With HSE06 hybrid DFT, we obtain for orthorhombic K3AsO4 in Pnma a theoretical band gap of 5.40 eV.
With HSE06 hybrid DFT, we obtain for wurtzite-derived Mg2SbN3 a theoretical band gap of 2.73 eV.